DFT results

## ordered Hg$_{0.25}$Mg$_{0.75}$S$_{0.5}$Te$_{0.5}$(11$\bar{2}$0) slab [P3m1, No. 156], 8.6 Å slab
WC results
electron affinity: 3.71 eV

## Bi$_{2}$Te$_{3}$ (bismuth telluride) [R$\bar{3}$m, No. 166], atomically thin sheet, 2-layer slab
PBE+D4 results
electron affinity: 3.71 eV
experiment: Bi2Te3 (R-3m): electron affinity 5.2 eV

## zinc-blende GaN [F-43m], (110) surface, 8.0 Å film
DFT (PBEsol) results
electron affinity: 4.27 eV
experiment: GaN (wurtzite, P63mc): electron affinity 4.1 eV (298 K)

## Hf$_{2}$ZrS$_{6}$ (hafnium zirconium sulfide), atomically thin sheet
WC results
electron affinity: 5.32 eV

## Ge3SSeTe(0 1 0) [Cm], thickness t = 8.0 Å
DFT (PBE) results
electron affinity: 4.01 eV

## ordered Cs$_{0.5}$K$_{0.5}$Br(11$\bar{2}$0) slab [R$\bar{3}$m, No. 166], 9.9 Å slab
DFT (PBE) results
electron affinity: 1.66 eV

## ordered AlP$_{0.5}$As$_{0.5}$(11$\bar{2}$0) slab [R3m, No. 160], 9.9 Å slab
PBE0@PBE results
electron affinity: 4.15 eV

## t-HfO$_{2}$(100) slab, 3.6 Å slab
AM05 results
electron affinity: 2.07 eV
experiment: HfO2 (phase not stated): electron affinity 2.7 eV

## InGaN2 [Pmn21], (100) surface, 10.2 Å film
DFT (PBE) results
electron affinity: 4.69 eV

## ScNbO$_{4}$ (scandium niobium oxide) [I4$_{1}$/a, No. 88], (001) slab, 5.3 Å slab
DFT (r2SCAN) results
electron affinity: 3.31 eV

## rock-salt BaTe(110) slab, 22.6 Å slab
DFT (PBEsol) results
electron affinity: 2.76 eV
experiment: BaTe (cubic, Fm-3m): electron affinity 1.43 eV (298 K)

## corundum-type Ga$_{2}$O$_{3}$(10$\bar{1}$1) slab, 6.2 Å slab
DFT (PBE) results
electron affinity: 4.99 eV
experiment: Ga2O3 (β): electron affinity 4 eV (bulk)